Calculated properties

According to HSE06 hybrid DFT, Lu2Mo3O12 (space group P-4) has a calculated Eg^dir of 4.11 eV. According to r2SCAN meta-GGA, CuBe3GaTe5 (space group P1) has a crystallographic density Dx of 5.43 g/cc, an energy above the convex hull of competing phases of 17 meV atom⁻¹ and a cohesive energy of 3.35 eV/atom. At the DFT (PBE) level, wolframite-type MnWO4 shows a crystallographic density Dx of 7.20 g/cc, an energy above the convex hull of competing phases of -28 meV atom⁻¹ and a cohesive energy of 6.10 eV/atom. Experiment gives it a density of 7 g/cm³ (huebnerite). According to HSE06+D3, EuB2O3F2 (space group P31m) has a calculated Eg^dir of 4.93 eV and a crystallographic density Dx of 5.51 g/cc. According to HSE06 hybrid DFT, Ba2LaTaO6 (space group P21/c) has a calculated Eg^dir of 5.21 eV, a crystallographic density Dx of 7.12 g/cc and an energy above the convex hull of competing phases of -14 meV atom⁻¹. According to r2SCAN meta-GGA, RbVP2S7 (space group C2) has a mean atomic volume of 25 Å^3/atom. According to r2SCAN meta-GGA, BeSiP2 (space group Pna21) has a net magnetization of 0.0 μB per atom. According to r2SCAN meta-GGA, HfTiO4 (space group Cmmm) has a crystallographic density Dx of 7.01 g/cc, an energy above the convex hull of competing phases of 63 meV atom⁻¹ and a cohesive energy of 7.25 eV/atom. As measured, HfTiO4 (Pbcn) has a density of 7.21 g/cm³.